First-principles data

amorphous multicomponent oxide with In, Ga and Zn cations in a mole ratio of 2:2:1, O atom (bonded to 1 In and 2 Ga; 3.58 Å from the defect) at interstitial H (charge -1; as a hydroxyl; nearest metals Zn at 2.5 Å, Ga at 2.5 Å, In at 2.7 Å, Ga at 2.8 Å and Ga at 2.8 Å) by HSE06 on r2SCAN geometries (remark: such values missed their lab check; a learned potential made the glass; metals trap two of the electrons, and in HSE06 such forms are almost never as stable as charge +1) → quadrupole coupling C_Q of ¹⁷O 4.95 MHz
SiBr3I_ads → SiBr3_ads + I_ads on silicon-terminated TaSi2(10-12) by harmonic transition-state theory on RPBE//rev-vdW-DF2 (remark: the reactant is unbound in this method, so this means little) → log10 of the forward rate constant in s⁻¹ (200 °C) 9.5, log10 of the forward rate constant in s⁻¹ (300 °C) 10.1, log10 of the forward rate constant in s⁻¹ (400 °C) 10.5
CH3N(CH3)CHCH2 adsorbate on the Al/Ni-terminated NiAl(110) facet by r2SCAN+rVV10//rev-vdW-DF2 (remark: the same calculation in rev-vdW-DF2 missed its lab check) → adsorption energy (negative if bound) -1.17 eV, formation energy (against CH4(g), NH3(g) and H2(g)) 3.81 eV
a-Al2O3 on a-InGaZnO4, O atom (bonded to 1 Al at 1.75 Å, 1 Zn at 1.93 Å and 1 In at 2.05 Å; 0.2 Å into the amorphous InGaZnO4 from the interface) in a stack by HSE06 (remark: one small model of the interface) → intrinsic-atomic-orbital (IAO) charge of O (ground state) -0.98 e
the asymmetric 40.5° grain boundary (5 -14 3)/(-5 -13 6) (Σ23) in CsCl-type IrAl by r2SCAN + Landauer transport (remark: this method missed its lab check on pure metals' clean boundaries; a form of nearly equal energy has another resistance; may not be converged) → specific resistance 7.69 fΩ m², mean electron reflection probability (incident from the (5 -14 3) grain) 70.5 %, mean electron reflection probability (incident from the (-5 -13 6) grain) 70.8 %, Landauer conductance per area 0.09194 ×10¹⁵ S/m²
dissociation of adsorbed MoO2(NH3)Br into adsorbed MoO2(NH3) and Br on Mo/N-terminated β-Mo2N(001) by r2SCAN+rVV10//rev-vdW-DF2 (remark: this method puts whole depositions too far uphill) → reaction energy (each species adsorbed separately) -0.55 eV
α-quartz SiO2, oxygen vacancy neighboring hafnium incorporated on the silicon sublattice, spin magnetic moments of 0 and 1 μB in charge states +2 and +1, respectively, metastable in charge state +2 by HISS (remark: one charge is never the lowest (negative U)) → mass-weighted displacement ΔQ between the charge states (+2/+1) 11.55 amu^½ Å, largest displacement of an atom between the charge states (+2/+1) 1.19 Å
Al3Sc (space group Pm-3m, #221), unsupported 1.89-nm-thick nanosheet with (111) faces, made, 8-atomic-layer slab, ordered F adsorption on the top side at a coverage of 3.5 × 10¹⁴ atoms/cm² by RPBE on rescaled r2SCAN geometries → density of states at the Fermi level (per atom of the conductor) 0.372 states/(eV atom)
gas-phase dissociative ionization e⁻ + SiEt2 → SiEt⁺ + C2H5 + 2 e⁻ by CCSD(T)//ωB97X-D3(BJ) (remark: not checked against measurements) → thermochemical threshold energy at 0 K 9.81 eV
reaction CoH(PF3)4(g) + AlI3(g) → CoAl(s) + 4 PF3(g) + 1/2 H2(g) + 3/2 I2(g) by RPBE//rev-vdW-DF2 (remark: this method missed its lab check, putting depositions too far uphill) → electronic reaction energy 3.10 eV, reaction free energy with each gas at 1 bar (200 °C) 0.02 eV, reaction free energy with each gas at 1 bar (300 °C) -0.56 eV, reaction free energy with each gas at 1 bar (400 °C) -1.13 eV
individual Mo ad-atom on Mo(110) whose topmost layer has one in four atoms replaced by Ru by transition-state theory on PBEsol with r2SCAN+rVV10's prefactor (remark: not checked against measurements; the added element's arrangement is assumed) → rate per path of hopping in the easiest direction (25 °C) 0.00012 s⁻¹, rate per path of hopping in the easiest direction (100 °C) 0.24 s⁻¹, rate per path of hopping in the easiest direction (250 °C) 1300 s⁻¹, rate per path of hopping in the easiest direction (400 °C) 150000 s⁻¹
CH3CH(CH3)CHC(CH3)CH3 on Ru(10-11) by rev-vdW-DF2 → shortest bond from adsorbate C to surface Ru 2.17 Å, longest C-C bond length within the adsorbate 1.54 Å
Au (space group Fm-3m), La on Au's site at the top of the slip by 1/6[11-2] on (111) by PBEsol on r2SCAN geometries (remark: not checked against measurements) → segregation energy (on the site nearest the fault plane, negative if bound) -0.230 eV
the reaction SiH3F* → SiH3* + F* on Ni-terminated δ-Ni2Si(100) (axes b < a < c) by optB88-vdW//rev-vdW-DF2 (remark: not checked against measurements) → reaction energy (each species adsorbed separately) 0.26 eV
5-layer stack of WS2 in AbA BcB CbC AcA CbC stacking, stacking listed bottom to top, anions in uppercase by r2SCAN+rVV10 → lattice constant (fixed at the lone layer's) 3.173 Å
gaseous tetrakis(dimethylamido)zirconium (Zr(NMe2)4), N atom (bonded to 2 C and Zr; one of 4 alike), molecule in vacuo by r2SCAN ΔSCF on r2SCAN+rVV10 geometries (remark: its lab check passed, but lacked some of these elements) → core-level N 1s binding energy (from the vacuum level, calibrated to one measured line) 402.84 eV, core-level N 1s binding-energy shift (relative to N bonded to 3 H in gaseous NH3) -2.68 eV, initial-state part of the N 1s shift (relative to N bonded to 3 H in gaseous NH3) -0.39 eV, final-state (screening) part of the N 1s shift (relative to N bonded to 3 H in gaseous NH3) -2.29 eV
amorphous multicomponent oxide with In, Ga and Zn cations in a mole ratio of 4:2:3, O atom (bonded to 2 In and 1 Ga at 1.83 to 2.18 Å), pristine structure from quench run 5 by r2SCAN (remark: such values missed their lab check; a learned potential made the glass) → quadrupole coupling C_Q of ¹⁷O 4.31 MHz, field-gradient asymmetry η 0.66
zinc-blende GaAs (space group F-43m, #216), bismuth incorporated on the gallium sublattice, neutral, defect concentration 1 × 10²⁰ cm⁻³ by HSE06 (partly with r2SCAN force constants) + T-matrix and Boltzmann transport (remark: the same calculation in r2SCAN missed its lab check; from a small supercell, whose images affect the defect strongly) → lattice thermal conductivity at 300 K (with only the defect's mass change) 26.4 W/(m K), lattice thermal conductivity at 300 K (with only the defect's force-constant change) 22.6 W/(m K)
amorphous multicomponent oxide with In, Ga and Zn cations in a mole ratio of 2:1:1, O atom (bonded to 4 In; 2.63 Å from the defect) at an O vacancy (charge 0; the missing O was bonded to 3 In; nearest metals In at 1.7 Å, In at 1.9 Å, In at 2.3 Å, In at 3.1 Å and Ga at 3.3 Å) by r2SCAN (remark: such values missed their lab check; a learned potential made the glass) → quadrupole coupling C_Q of ¹⁷O 3.07 MHz, field-gradient asymmetry η 0.50
gas-phase electron-impact dissociative ionization e + ZrS2 → ZrS⁺ + S + 2e by B2GP-PLYP-D3(BJ)//ωB97X-D3(BJ) (remark: not checked against measurements) → thermochemical threshold energy at 0 K 12.02 eV
amorphous oxide of Ga and Zn in the atomic ratio 2:1, O atom (of a hydroxyl; neighbours Zn at 1.95 Å (which has 4 O), Zn at 2.04 Å (2 O), Zn at 2.08 Å (5 O); H at 0.995 Å; 0.99 Å from the defect) at interstitial H (charge -1; as a hydroxyl; nearest metals Zn at 2.4 Å, Zn at 2.5 Å, Zn at 2.6 Å, Zn at 2.8 Å and Ga at 2.8 Å) by r2SCAN (remark: such values missed their lab check; a learned potential made the glass; metals trap two of the electrons, and in HSE06 such forms are almost never as stable as charge +1; includes a lasting rearrangement of the glass) → quadrupole coupling C_Q of ¹⁷O -4.23 MHz, field-gradient asymmetry η 0.15
clean platinum (111) surface, reaction MoO2Cl2 → MoO2Cl* + Cl* at a full inhibitor layer of 3-hexyne (bound by hexyne → C6H9* + ½ H2; 3.0 per nm²), lateral cell area: 1.67 nm² by rev-vdW-DF2//r2SCAN+rVV10 (remark: not checked against measurements; an unconfirmed saddle) → transition-state energy (relative to the separated reactants) 1.64 eV, activation barrier (from the adsorbed state) 2.27 eV, shift of the transition-state energy by the inhibitor (inhibited less uninhibited surface, each at its best site) 2.73 eV
Si(100)-(2×1), with one Cl on each dimer atom, etch step Cl2(g) → Cl (held as an anion, near the surface but with no covalent bond to it) + Cl (on the site's own Si and its neighbour Si), with the surface's Si-Si (the named bond) parted (the first reaction of Cl2 near the Si-Si dimer bond of (*Ge)2(*SiCl)SiCl; Ge in place of two of the site's Si neighbours), 1.18 nm² cell by HSE06-D3(BJ)//r2SCAN+rVV10 with a ωB97M-V cluster correction (remark: not checked against measurements) → adsorption energy before reaction (negative if bound) -0.18 eV, reaction energy (from the separated reactants to the product) 0.10 eV
4H-SiC (space group P63mc), interstitial F next to interstitial F, 4H polytype, charge -1, spin 1/2, about Cs symmetry, nucleus: Si with 4 C at 1.81 to 1.90 Å, 1.81 Å from the atom with the most spin, mean of 2 alike by PBEsol on HSE06 geometries (remark: this charge is never the stable one; the isotropic part lacks core polarization) → isotropic ²⁹Si hyperfine coupling a 15.5 MHz, axial ²⁹Si hyperfine coupling b (A∥ = a + 2b) 0.53 MHz